With r²SCAN, we obtain for the (001) surface of orthorhombic RhPdP in Pnma a work function Φ of 4.74 eV. Calculations on the (111) surface of orthorhombic Mo2C in Pnnm with r²SCAN yield a work function Φ of 4.81 eV. Experiment gives Mo2C (phase not stated) a work function of 4.74 eV. With r2SCAN+rVV10, we obtain for the (001) surface of Rb2Co3Ga13 in Pmma (no spin) a work function Φ of 1.55 eV. With r²SCAN, we obtain for the (211) surface of orthorhombic NiCuZn2 in Pmmn (no spin) a work function Φ of 4.72 eV. With r²SCAN, we obtain for the (110) surface of cubic Gd3AlO in Pm-3m a work function Φ of 2.73 eV. Calculations on the (110) surface of cubic ScVFe2 in Fm-3m with r²SCAN yield a work function Φ of 3.93 eV. With r2SCAN+rVV10, we obtain for the (0001) surface of KTh2Ga2Ge2N2 in R-3m a work function Φ of 1.99 eV. With r²SCAN, we obtain for the (211) surface of OsSi in Pm-3m a work function Φ of 4.99 eV. Calculations on the (301) surface of tetragonal Ti3Os5Ge2 in P4/mbm with r²SCAN yield a work function Φ of 4.46 eV. With r²SCAN, we obtain for the (11-20) surface of hexagonal MnAuS2 in P-6m2 a work function Φ of 5.35 eV. With PBEsol, we obtain for the (011) surface of RuSi in Pnma a work function Φ of 4.74 eV. With r²SCAN, we obtain for the (111) surface of orthorhombic Er6Cu2Al in Immm a work function Φ of 3.42 eV.